DFT results

With DFT-PBEsol, we obtain for Al2GaCo3 (P4/mmm, tetragonal) an electronic density of states near the Fermi level (within about 0.2 eV) of 0.556 states/eV per atom, a G_H of 109.1 GPa, an E_Hill of 276.2 GPa, a single-crystal elastic constant C11 of 291.8 GPa, a single-crystal elastic constant C12 of 150.8 GPa and a single-crystal elastic constant C13 of 147.5 GPa.
With MS-B86bl, we obtain for HfMgP2 (R-3m, rhombohedral) a calculated electronic band gap of 0.00 eV.
Calculations on Cu2NiIr (Pmm2, orthorhombic) with r2SCAN+rVV10 yield a calculated electronic band gap of 0.00 eV.
With DFT-HSE06, we obtain for RbPbI3 (I4/mcm) an enthalpy of formation of -1.16 eV per atom.
Calculations on orthorhombic AlYO3 (-2.4% (001) biaxial strain) with DFT-r2SCAN yield a low-frequency dielectric constant of 16.4. Experiment gives unstrained AlYO3 (Pnma) a static permittivity of 16 (300 K, at 10 GHz).
Calculations on TiLi3NaS4 (P-43m, cubic) with DFT-r2SCAN yield a lattice parameter along the a axis of 5.898 angstrom, a density of 1.780 g/cm3 and an average nearest-neighbor distance of 2.391 angstrom.
Calculations on ZnCd5SSe5 (R3, rhombohedral) (-1% (0001) biaxial strain) with r2SCAN+rVV10 yield a strain-induced change in total energy of 1.533 meV/atom and a direction-averaged in-plane stress σ_ip (positive for tension) of -0.924 GPa.
Calculations on ZnIn2GeN4 (Pm, monoclinic) with DFT-PBEsol yield a volume of 13.5 Å3/atom.
Calculations on TaZrSi (Fmmm, orthorhombic) with PET-OMAD-S (machine-learned potential) yield a min. optical phonon freq. at Γ (imag. as negative) of 105.0 cm^-1.
Calculations on Al2ZnZr (P4/mmm, tetragonal) with optB88-vdW (remark: doubtful) yield an average electron speed at the Fermi level of 7.966 10⁵ m/s.
Calculations on Ni2Pt (P-3m1) with DFT-PBEsol yield an electronic density of states near the Fermi level (within about 0.4 eV) of 1.453 states/eV per atom, a spin polarization near E_F of -60.47 % and a maximum local spin moment of 0.755 μ_B.
With optPBE-vdW, we obtain for LaAuN (P4/nmm) a volume of 18.8 Å3/atom.
With DFT-r2SCAN, we obtain for GaSc3N (Pm-3m, cubic) (remark: without LO-TO splitting) a highest phonon wavenumber at q = 0 (without LO–TO splitting) of 532 cm^-1.
With DFT (LDA), we obtain for Cr3Ge (Pm-3m, cubic) a min. optical phonon freq. at Γ (imag. as negative) of 76.49 cm^-1.
Calculations on Sn2Ge2S3Se (Cm, monoclinic) (-2% (001) biaxial strain) with PET-OMat-S (machine-learned potential) (remark: without LO-TO splitting) yield a highest phonon wavenumber at q = 0 (without LO–TO splitting) of 231 cm^-1.
Calculations on VNbSc2Si2 (P-4m2, tetragonal) with DFT-HSE06 (remark: doubtful) yield a volume of 17.6 Å3/atom.
With MACE-MPA-0 (machine-learned potential), we obtain for ZnPdCa2P2 (P-6m2, hexagonal) a volume of 20.2 Å3/atom.
Calculations on CdZnCuTi (Pmmm, orthorhombic) with DFT-PBEsol yield a volume of 15.3 Å3/atom.
With DFT (LDA), we obtain for RbCsI2O6 (Pm) an enthalpy of formation of -0.99 eV per atom.
Calculations on PtSeTe (P-3m1, trigonal) (ε = -2.25% along [1-100], all other strain components zero) with rVV10 (remark: without LO-TO splitting) yield a highest phonon wavenumber at q = 0 (without LO–TO splitting) of 196 cm^-1.
With DFT-PBEsol, we obtain for PbCdNa2O4 (I-42m, tetragonal) a G_H of 11.76 GPa, an E_Hill of 33.19 GPa, a single-crystal elastic constant C11 of 68.78 GPa, a single-crystal elastic constant C12 of 67.07 GPa and a single-crystal elastic constant C13 of 52.28 GPa.
Calculations on Al4InP2Sb3 (R3m, rhombohedral) (in the InAl4P2As3 lattice) with DFT-r2SCAN yield an electronic density of states near the Fermi level (within about 0.2 eV) of 0.065 states/eV per atom.
Calculations on BaSr2O3 (P-3m1) with DFT-r2SCAN yield a calculated electronic band gap of 3.17 eV.
Calculations on Ti4AsSbBi2 (P2/m, monoclinic) with PET-MAD-S 1.6 (machine-learned potential) (remark: without LO-TO splitting) yield a highest phonon wavenumber at q = 0 (without LO–TO splitting) of 280 cm^-1.